CdIn2O6Sn (R3), neutral Cd-on-In antisite defect (site 2 of 2), supercell of 30 atoms by DFT-LDA -> total magnetic moment per cell 1 Bohr magnetons, maximum local spin moment 0.157 Bohr magnetons
Rb2PoBr6 (I4/m), Te substituting for Br (3-fold site), 1 in 24 by r2SCAN+D3(BJ)-ATM -> total magnetic moment per cell 1 Bohr magnetons, maximum local spin moment 0.584 Bohr magnetons
Al2N3Sc (I-4m2), Si replacing Al, 1 of 10 replaced by TASK (remark: doubtful) -> total magnetic moment per cell 0.333 Bohr magnetons, maximum local spin moment 0.037 Bohr magnetons
beta-Al2TiO5 (Cmcm), Ta substituting for Ti, 1 in 6 by WC (remark: doubtful) -> total magnetic moment per cell 0.494 Bohr magnetons, maximum local spin moment 0.195 Bohr magnetons